{"compound": "Si(100)-(2×1), with one OH and one H on each dimer, and every OH on the same side of the row", "system": "recoil ejection of H from the surface, kick along the outward normal to the H atom, which has 1 H-Si bond to the surface and lies 0.64 Å below the highest atom, 1.18 nm² cell at 0 K", "method": "r²SCAN molecular dynamics", "remark": "not checked against measurements", "estimated outward kinetic energy Ek retained by the hydrogen atom after ejection by a recoil of 3.692 eV [eV]": 0.09, "estimated outward kinetic energy Ek retained by the hydrogen atom after ejection by a recoil of 5.186 eV [eV]": 1.64}